First-principles data

BaPtSiZn$_2$ (I4mm) / PBEsol / V/N: 20.0 Å³/atom
AlCaPdSi$_2$ (I$\bar{4}$m2) / MACE-MPA-0 (machine-learned potential) / V/N: 17.6 Å³/atom
As$_2$Cd$_2$CsRb (P$\bar{3}$m1) / SevenNet-l3i5 (machine-learned potential) / V/N: 35.8 Å³/atom
ordered HgS$_{0.875}$Se$_{0.125}$ (P3m1) / PET-MAD-S 1.6 (machine-learned potential) / V/N: 26.6 Å³/atom
ordered Sn$_{0.25}$Ge$_{0.75}$ (Pmn2$_1$) / vdW-DF3-opt2 / V/N: 26.1 Å³/atom
Al$_2$GaN$_3$ (Imm2), under 9 GPa / BEEF-vdW / V/N: 10.6 Å³/atom
Ba$_2$O$_6$RuTa (Fm$\bar{3}$m) / PET-OMat-S (machine-learned potential) / V/N: 13.7 Å³/atom
Al$_4$As$_4$GaSb (Imm2), under 6 GPa / PBEsol / V/N: 22.2 Å³/atom